Calculated properties

crystal; system; functional; remark; C_Q(¹⁷O) [MHz]; ηQ
InGaZnO4 in a low-density amorphous state at 5.24 g/cm³; "O atom (of a hydroxyl; neighbours Ga at 1.88 Å (which has 4 O), Zn at 2.17 Å (4 O); H at 0.972 Å; 0.97 Å from the defect) at interstitial H (charge +1; as a hydroxyl; nearest metals Ga at 2.4 Å, Zn at 2.7 Å, Zn at 2.9 Å, Zn at 2.9 Å and Ga at 3.1 Å)"; DFT (r2SCAN); "such values missed their lab check; a learned potential made the glass; the sign means little, as η is near 1"; -6.44; 0.93